| formula | symmetry | functional | remark | energy of mixing from TaMnRh6 and TaMnNi6 in the P4/mmm structure [meV/atom] |
|---|---|---|---|---|
| TaMnNi₅Rh | No. 47 | DFT-LDA | doubtful: it includes the strain energy of another functional's geometry | 7.819 |